Computed values

clean Co(0001) surface, tetrakis(dimethylamido)hafnium adsorbed on a full inhibitor layer of aniline (bound by aniline → C6H6N* + ½ H2; 2.0 per nm²), less one molecule per cell,, lateral cell area: 1.47 nm²
functional: optB88-vdW//r²SCAN+rVV10
remark: not checked against measurements; it binds more strongly between the inhibitors
molecular adsorption energy (negative if bound): -1.34 eV

gaseous Ir(dmae), name: (2-dimethylaminoethoxo)iridium
functional: ωB97X-D3(BJ)
zero-point energy: 3.992 eV

bulk InP (F-43m) in which 1.56% of the phosphorus sites are occupied by tellurium (impurity density 3.1×10²⁰ cm⁻³), without spin-orbit coupling, r2SCAN+rVV10 cell size and shape kept as before doping, periodically spaced neutral dopants
functional: TASK on r²SCAN geometries
remark: the same calculation in HSE06 missed its lab check
calculated change in the band gap on doping (between the host-like band edges): -0.003 eV

gas-phase dissociative electron attachment e⁻ + MoO2Cl(OEt) → MoO2Cl + OEt⁻
functional: r²SCAN-D4//ωB97X-D3(BJ)
remark: not checked against measurements
thermochemical threshold energy at 0 K: 2.69 eV

short-circuited NiSi2(001)/AlN(0001)/NiSi2(001) capacitor with a wurtzite film and Ni-terminated electrodes, ferroelectric thickness 8 cation layers, mismatch strain applied to fluorite-phase NiSi2, abrupt junctions, one domain
functional: PBEsol on r²SCAN+rVV10 geometries
remark: the same calculation in HSE06 missed its lab check; an electrode reconstructed
electron barrier (interface that the polarization points away from): 2.44 eV
electron barrier (interface that the polarization points toward): 1.76 eV
hole barrier (interface that the polarization points away from): 1.75 eV
hole barrier (interface that the polarization points toward): 2.43 eV

lead zirconate titanate 50/50 (Pb2ZrTiO6) (space group R3m, No. 160), P replacing Ti (P_Ti)
functional: DD-RSH-CAM
distance from the P atom to its nearest neighbour, O (charge +1): 1.65 Å
displacement of the P atom from the lattice site (charge +1): 0.18 Å
distance from the P atom to its nearest neighbour, O (charge -1): 1.54 Å
displacement of the P atom from the lattice site (charge -1): 1.41 Å

densified form of amorphous SiO2, one NH3 molecule, at the migration bottleneck of one glass model, inside a ring with 8 Si and 8 O members, centred 1.74 Å from the nearest atom before gas insertion, tightest contact 1.82 Å from guest H to host O
functional: r²SCAN+rVV10
remark: not checked against measurements; the glass is a bond-switching model; one of the path's saddles is unconfirmed, so the barrier may be too low; a lower path may be missing
barrier to permeation (highest point of the easiest path through the glass, relative to the free gas): 0.93 eV
barrier to diffusion (highest point of the easiest path through the glass, relative to the lowest site): 1.54 eV
zero-point correction to the barrier to permeation: 0.19 eV

gas-phase dissociative ionization e⁻ + InMe2(NEtMe) → InMe(NEtMe)⁺ + CH3 + 2 e⁻
functional: B2GP-PLYP-D3(BJ)//ωB97X-D3(BJ)
remark: not checked against measurements
thermochemical threshold energy at 0 K: 8.50 eV

amorphous ternary oxide containing indium and gallium in a mole ratio of 1 to 2, Ga atom (bonded to 5 O; 3.61 Å from the defect) at an O vacancy holding two H (charge 0; as two H on metals; the missing O was bonded to 1 In and 2 Ga; nearest metals Ga at 1.9 Å, In at 2.4 Å, In at 3.1 Å, Ga at 3.3 Å and Ga at 3.4 Å)
functional: HSE06 on r²SCAN geometries
remark: such values missed their lab check; a learned potential made the glass; includes a lasting rearrangement of the glass
quadrupole coupling C_Q of ⁷¹Ga: -13.5 MHz

vitreous HfAl2O5, reaction Hf-O + H2O → Hf-OH + H-O of one molecule with one Hf-O bond, one typical site with d(Hf–O) = 2 Å, CN(attacked Hf) = 7 O, CN(leaving O) = 1 Al + 2 Hf, angles at O = 103° and 121° to this bond
functional: r²SCAN on r²SCAN+rVV10 geometries
remark: barely checked against measurements; a learned potential made the glass; other bonds change too; probably about 0.2 eV too low, to judge by coupled cluster on molecules; the search is unsure in glasses with a metal; the attacked bond doesn't fully break
transition-state energy (relative to the free gas and the empty glass): 1.41 eV
activation barrier (from the molecule's lowest state beside the bond): 1.08 eV

amorphous SiBCN network in which 8% of the atoms are hydrogen (simulation cell Si28B24N54C8H10), reaction B-N + HF → B-F + H-N of one molecule with one B-N bond, average of 3 typical bonds
functional: r²SCAN on r²SCAN+rVV10 geometries
remark: barely checked against measurements; the glass is a bond-switching model; this glass's gap and easiest reactions may be those of defects; probably about 0.2 eV too low, to judge by coupled cluster on molecules; many such bonds gave no path; at some sites the attacked bond doesn't fully break; at some sites a higher saddle may lie on the way
transition-state energy (relative to the free gas and the empty glass): 0.87 eV
activation barrier (from the molecule's lowest state beside the bond): 0.65 eV

chlorine adatom layer on the silicon-terminated TaSi2(10-12) surface, simulation cell of 1.53 nm² in the surface plane
functional: RPBE//rev-vdW-DF2
remark: not checked against measurements; the surface itself rearranges; may be far too high, as forms that rebuild the surface were set aside
mean formation energy per adsorbate (10.5 per nm², against Cl2(g)): -1.37 eV

hydrolytic cleavage of the Si–H bond in SiHF2-H in liquid water, associative pathway in pure water, 3 extra explicit H2O
functional: DLPNO-CCSD(T)/CBS//B3LYP-D4 plus ωB97M-V/SMD solvation
remark: this method missed its lab check
Gibbs energy barrier at 25 °C (largest rise from the reactants or any minimum reached first): 76.0 kJ/mol
log10 of the Eyring rate per bond in s⁻¹ (25 °C, in pure water): -0.5

the reaction CH3N(CH2)CH3* → CH3N(CH)CH3* + H* on Al/Rh-terminated RhAl(110)
functional: harmonic transition-state theory on rev-vdW-DF2
remark: this method missed its lab check on barriers
log10 of the forward rate constant in s⁻¹ (200 °C): 7.1
log10 of the forward rate constant in s⁻¹ (300 °C): 8.1
log10 of the forward rate constant in s⁻¹ (400 °C): 8.8
log10 of the backward rate constant in s⁻¹ (300 °C, per site at unit coverages): 6.7

clean Si(001)-(2×1) under −1.5% biaxial strain, reaction BH3(g) → BH2* + H* (dissociative adsorption) at the two atoms of one dimer (bare Si and bare Si), 2.29 nm² slab cell
functional: r²SCAN+rVV10
remark: not checked against measurements
adsorption energy before reaction (negative if bound): -2.15 eV
reaction energy (from the separated reactants to the product): -2.11 eV

gas-phase reaction Si(nBu)F3 → SiF3 + nBu
functional: a collision-limit estimate on r²SCAN-D4//PBE0-D3(BJ)
remark: not checked against measurements
log10 of an upper bound on the high-pressure rate constant in s⁻¹ (200 °C): -21.7
log10 of an upper bound on the high-pressure rate constant in s⁻¹ (300 °C): -14.4
log10 of an upper bound on the high-pressure rate constant in s⁻¹ (400 °C): -9.2

bare RuAl(110) following fluorine adsorption, 16.0 × 10¹⁴ cm⁻² F added, lateral cell area of 1.00 nm²
functional: r²SCAN+rVV10
remark: a rebuilt layer, which a real surface needn't reach; r2SCAN+rVV10's magnetism here may be an artefact
mean Bader charge (added F bonded to 2 Al, with at least one of those over 0.6 Å above it): -0.94 e
mean F-Al bond length (added F bonded to 2 Al, with at least one of those over 0.6 Å above it): 1.830 Å

reaction (MeCp)* + O* → cyclo[C(CH2)CHCHCHCH]* + OH* on Ru(0001)
functional: harmonic transition-state theory on RPBE//rev-vdW-DF2
log10 of the forward rate constant in s⁻¹ (200 °C, per site at unit coverages): -0.6
log10 of the forward rate constant in s⁻¹ (300 °C, per site at unit coverages): 1.7
log10 of the forward rate constant in s⁻¹ (400 °C, per site at unit coverages): 3.3
log10 of the backward rate constant in s⁻¹ (300 °C, per site at unit coverages): 4.1

gas-phase dissociative ionization e⁻ + AlMeBr2 → AlBr2⁺ + CH3 + 2 e⁻
functional: CCSD(T)//ωB97X-D3(BJ)
remark: not checked against measurements
thermochemical threshold energy at 0 K: 11.06 eV

gaseous GaMe2I, name: iododimethylgallium
functional: PBE0-D3(BJ)//ωB97X-D3(BJ)
remark: not checked against measurements
adiabatic ionization energy: 8.70 eV
adiabatic electron affinity: 0.66 eV

β-Ga2O3 (-111) twin boundary
functional: PBEsol
remark: not checked against measurements
grain boundary energy: 1.064 J/m²

reaction RhH(PF3)3* → RhH(PF3)2* + PF3* on Si-terminated MnP-type RhSi(011) (axes b < a < c)
functional: r²SCAN+rVV10//rev-vdW-DF2
remark: this method puts whole depositions too far uphill
reaction energy (each species adsorbed separately): -0.60 eV

amorphous indium gallium zinc oxide with an atomic ratio of In:Ga:Zn = 3:1:1, Ga atom (neighbours O at 1.83, 1.88, 2.03 and 2.14 Å; nearest metal In at 3.02 Å; 1.83 Å from the defect) at an O vacancy (charge +1; the missing O was bonded to 2 In and 1 Ga; nearest metals Ga at 1.8 Å, In at 2.0 Å, In at 2.9 Å, In at 3.3 Å and Zn at 3.3 Å)
functional: LAK on r²SCAN geometries
remark: not checked against measurements; a learned potential made the glass; the isotropic part lacks core polarization; this form is never the stable one in HSE06
isotropic ⁶⁹Ga hyperfine coupling: 1040 MHz
principal ⁶⁹Ga hyperfine value (smallest in size): 997 MHz
principal ⁶⁹Ga hyperfine value (middle in size): 1002 MHz
principal ⁶⁹Ga hyperfine value (largest in size): 1121 MHz

EI fragmentation BaF + e⁻ → F⁺ + Ba + 2e⁻ in the gas phase
functional: CCSD(T)//ωB97X-D3(BJ)
remark: not checked against measurements
thermochemical threshold energy at 0 K: 23.20 eV